Simulation summary

Crystal, Space group, System, Functional, Result, measured
Ca2OsH6, "Fm-3m, No. 225", +1% biaxial strain in the (110) plane, PBEsol, ρ_calc 4.958 g/cm^3; mean NN distance 1.894 Å; shortest Ca nearest-neighbour distance 2.515 Å; longest Ca bond length in the first coordination shell 2.554 Å; out-of-plane strain ε⊥ for the (110) orientation -0.559 %, -
CdHg2Se3, "P3m1, No. 156", -, PBE, ρ_calc 6.811 g/cm^3; mean NN distance 2.702 Å; a 4.421 Å; length of lattice vector c 10.81 Å; average distance from the Se site to its 4 nearest neighbors 2.706 Å, -
Cs2HgSe, "P4/mmm, No. 123", P4/mmm order with 67% unlike pairs, PBEsol, ρ_calc 6.034 g/cm^3; mean NN distance 3.680 Å, -
Mg3AlGaO6, R3m, -, PBEsol, ρ_calc 3.690 g/cm^3; mean NN distance 1.941 Å; a 3.189 Å; length of lattice vector c 40.71 Å; average distance from the Al site to its 6 nearest neighbors 2.051 Å, -
IrPdNi2Ge4, Pm, -, LDA, ρ_calc 10.38 g/cm^3; mean NN distance 2.368 Å; a 5.371 Å; lattice constant b 3.499 Å; length of lattice vector c 6.014 Å; β angle of the conventional unit cell 90.20 deg, -
Ga5Al3P4As4, "Cm, No. 8", -, PBEsol, ρ_calc 4.127 g/cm^3; mean NN distance 2.383 Å; a 17.11 Å; lattice constant b 3.933 Å; length of lattice vector c 13.04 Å; β angle of the conventional unit cell 128.5 deg, -
R8 silicon, -, -, r2SCAN, ρ_calc 2.570 g/cm^3; mean NN distance 2.350 Å; a 9.424 Å; length of lattice vector c 5.662 Å; average distance from the Si site to its 4 nearest neighbors 2.375 Å, Si (Fd-3m): density 2329 kg/m³ (293 K)
ordered SnSe1.25Te0.75, "Pm, No. 6", -, rev-vdW-DF2, ρ_calc 5.692 g/cm^3; mean NN distance 2.777 Å; a 6.943 Å; lattice constant b 3.919 Å; length of lattice vector c 13.47 Å; β angle of the conventional unit cell 94.54 deg, -